According to RPBE, vacancy-assisted diffusion of substitutional Mg on Co sites in fluorite-type CoSi2 (path: the lowest for long-range travel) (remark: not checked against measurements) has a migration energy ΔEm of 2.91 eV, an activation volume for migration (positive when the barrier increases with pressure) of 4.8 Å3, a strain derivative of the migration barrier for biaxial strain in the (001) plane (tensile positive), minimum over orientations of -135 meV/%, a rate of change of the diffusion barrier with equibiaxial tensile strain in the (001) plane, highest value over orientations of 12 meV/%, a minimum strain derivative of the migration barrier over orientations, uniaxial stress along [100] (tensile strain positive) of -43 meV/% and a maximum strain derivative of the migration barrier over orientations, uniaxial stress along [100] (tensile strain positive) of 47 meV/%.
At the RPBE on r2SCAN geometries level, vacancy-mediated migration of Zn in orthorhombic NiSi in #62 (Si sublattice, paired with V_Si, lattice parameters b < a < c) (remark: not checked against measurements; activation energies built on it missed their lab check) shows an Em along [010] of 1.23 eV, an Em (3D), upper bound of 1.42 eV and a highest saddle-point energy for solute jumps, relative to the most stable solute–vacancy pair of 0.41 eV.
According to r2SCAN, Al self-interstitial diffusion along a grain boundary in CsCl-type RuAl (Σ3 symmetric tilt, plane (111), axis [1-10]) (remark: not checked against measurements; the defect's lowest form includes an antisite, and might come apart) has an Em along [1-10] of 1.91 eV and an Em along [11-2] of 1.91 eV.
According to r2SCAN, the Rh adatom on Si-terminated MnP-type RhSi(001) (ideal cut, lowest-energy termination) (remark: this method missed its lab check on pure metals' adatoms; its lowest form is Si vacancy plus Si adatom plus Rh adatom; may depend on the cell's size; may not be converged with the cell's size; this ideal face wouldn't be stable in equilibrium) has a migration barrier parallel to [010] of 0.70 eV, a total activation energy of diffusion (E_form + E_mig) in the [010] direction, stoichiometric crystal at 300 °C of 0.90 eV and an energy difference ΔE (saddle point minus unreconstructed defect) for the [010] migration path of 0.45 eV.
At the PBEsol level, Ga migration by the vacancy mechanism in hexagonal La2O3 in P-3m1 (path: the lowest for long-range travel within one plane, on La's site, paired with a vacancy of La, charge -3) (remark: not checked against measurements) shows a migration energy ΔEm of 1.56 eV.
At the RPBE level, the Ti adatom on Al-terminated Cmmm Al2Ti(001) (ideal cleavage, energetically preferred termination, b > a) (remark: the same calculation in r2SCAN missed its lab check on pure metals' adatoms; its lowest form is Ti on Al's site plus Al adatom; uses lower magnetic states in which it wasn't relaxed; this ideal face wouldn't be stable in equilibrium) shows a migration barrier parallel to [100] of 1.10 eV, a total activation energy of diffusion (E_form + E_mig) in the [100] direction, stoichiometric crystal at 300 °C of 1.78 eV, an energy difference ΔE (saddle point minus unreconstructed defect) for the [100] migration path of 0.19 eV, a migration barrier perpendicular to [100] of 1.75 eV, a ΔEf + ΔEm for diffusive transport perpendicular to [100], stoichiometric crystal at 300 °C of 2.43 eV and a TS energy across [100] relative to the unreconstructed defect of 0.83 eV.
At the r2SCAN level, Mg hopping between interstitial positions in monoclinic HfZrO4 in #7 (an ordered alloy, path: the lowest for long-range travel along one line, charge +2) (remark: not checked against measurements) shows a migration energy ΔEm of 2.46 eV.
According to PBEsol, a Si monovacancy (VSi) in orthorhombic LuSi in #63 (remark: the same calculation in r2SCAN missed its lab check on diffusion in compounds) has a migration barrier along c of 0.76 eV and a defect formation energy plus migration barrier along the c axis, stoichiometric crystal at 300 °C of 3.03 eV.
According to RPBE, a Si monovacancy (VSi) in cubic RuSi in #221 (remark: the same calculation in r2SCAN missed its lab check on diffusion in compounds) has a migration energy ΔEm of 1.77 eV and an activation energy for diffusion (formation + migration), stoichiometric crystal at 300 °C of 2.43 eV.
According to PBEsol, the Al vacancy on Al/Ta-terminated D022 Al3Ta(112) (unreconstructed surface) (remark: the same calculation in r2SCAN missed its lab check on pure metals' adatoms; its lowest form is Ta vacancy plus Ta on Al's site) has a migration barrier parallel to [11-1] of 2.04 eV, a total activation energy of diffusion (E_form + E_mig) in the [11-1] direction, stoichiometric crystal at 300 °C of 3.20 eV, a migration energy in the [11-1] direction referenced to the lowest metastable state on the path of 1.15 eV, a migration barrier perpendicular to [11-1] of 1.78 eV, a ΔEf + ΔEm for diffusive transport perpendicular to [11-1], stoichiometric crystal at 300 °C of 2.95 eV and a migration barrier across [11-1] relative to the lowest metastable state on the path of 0.89 eV.
According to optB86b-vdW on r2SCAN geometries, Ti migration by the vacancy mechanism in TiN in Fm-3m (self-diffusion) (remark: not checked against measurements; activation energies built on it missed their lab check) has a migration barrier in all three dimensions of 3.87 eV.
At the r2SCAN level, diffusion of the Co vacancy along the coincidence interface of Si-terminated CoSi2(111) with Ti(0001) (commensurate 7:12 supercell, rotated 10.9°, with Ti strained -2.2%/-2.2%) (remark: this method missed its lab check; an idealized interface; may depend on the cell's width; metastable, as the host can rebuild around the defect; the host has moments that may be an artifact; not relaxed in its magnetic state; the interface was relaxed in a higher electronic state) shows an Em along [-101] of 2.76 eV, an Em along [1-21] of 2.76 eV, an excess migration barrier over bulk for the easiest direction of 0.13 eV and a migration barrier in the easiest direction minus the bulk's, plus the segregation energy of -0.19 eV.